Calculated properties

clean (-111)-oriented slab of monoclinic HfO2, reaction Hf(dmae)2* + Hdmae(g) → Hf(dmae)3* + H* (on O) (dmae = 2-dimethylaminoethoxide) at a top Hf atom (originally bonded to 6 O), 1.31 nm² cell by ωB97M-V//r2SCAN+rVV10 (remark: not checked against measurements; a state may be metastable; crowded by its periodic images) → ligand uptake energy (negative = exothermic) -1.39 eV
(110)-oriented rutile SnO2 with a bare surface, reaction Sn(SCH3)2* + CH3SH(g) → Sn(SCH3)3* + H* (on O) at a top Sn atom (originally bonded to 5 O), 1.29 nm² cell by HSE06-D3(BJ)//r2SCAN+rVV10 (remark: not checked against measurements; a state may be metastable; sensitive to the slab's thickness) → ligand uptake energy (negative = exothermic) -0.98 eV